{"compound": "Zr2Ti2SnSb", "space_group": "I4mm", "method": "PET-OMAD-S (machine-learned potential)", "bulk modulus B0 [GPa]": 109}
{"compound": "Ni2AuZn3", "space_group": "P4/mmm", "method": "HISS", "wavenumber of the lowest-lying optical phonon at the Brillouin zone centre (negative if imaginary) [cm^-1]": 57.54}